First-principles data

Within r2SCAN on PBEsol geometries, randomly placed Si atoms on Cr sites in Cr3Si in Pm-3n (6.2 per 100 lattice sites, or 8% of the Cr sites, begun with parallel moments) (remark: some moments ended antiparallel, which may not be the lowest order; this functional tends to overestimate metals' moments) is found to have a mean size of an atom's magnetic moment of 0.10 μB and a largest size of an atom's magnetic moment of 1.06 μB.